First-principles data

Sc6AsP5 (No. 12) by r2SCAN -> C11 187 GPa, C12 51.6 GPa, C13 63.4 GPa, C22 187 GPa, C23 63.7 GPa, C33 175 GPa
Ca2Ag5F12 (No. 2) by r2SCAN -> C11 105 GPa, C12 42.4 GPa, C13 39.8 GPa, C22 68.6 GPa, C23 30.5 GPa, C33 48.9 GPa
Y8Si11 (Imm2) by r2SCAN -> C44 62.3 GPa, C55 66.7 GPa, C66 89.3 GPa
Mg3In2S6 (R3) by r2SCAN+rVV10 -> C15 -0.1 GPa